At the HISS level, a Mg–vacancy defect pair (Mg_Hf–V_O) in monoclinic hafnium oxide (space group P2_1/c, No. 14) (O site in a shell of 3 Hf, mean radius 2.08 Å, charge states +1 and 0 with net moments of 1 μB and 0 μB respectively) (remark: one charge is never the lowest (negative U); such values missed their lab check) shows a Franck–Condon energy EFC in final charge state +1, from the ground-state geometry of initial charge state 0 of 1.51 eV, a Huang–Rhys factor in charge state +1, starting from the geometry of charge state 0 of 44, a ħΩ (charge +1, +1/0 configuration coordinate) of 30 meV, a Franck–Condon energy EFC in final charge state 0, from the ground-state geometry of initial charge state +1 of 1.66 eV, a Huang–Rhys factor in charge state 0, starting from the geometry of charge state +1 of 45 and a ħΩ (charge 0, +1/0 configuration coordinate) of 33 meV. At the ωB97X-D3(BJ) level, the reactant complex (RC) for the ligand-exchange reaction TaH3I2 + AlH3 → TaH4I + AlH2I in the gas phase (multiplicity = 1) shows a r(Ta–I) of the scissile bond of 2.65 Å, a Mayer bond index of the Ta-I bond that the reaction cleaves of 1.13, a r(Al–H) of the scissile bond of 1.69 Å, a Mayer bond index of the Al-H bond that the reaction cleaves of 0.53, a Ta–H distance (bond formed in the reaction) of 1.95 Å and a Mayer bond order (MBO) of the Ta–H bond created during the reaction of 0.40.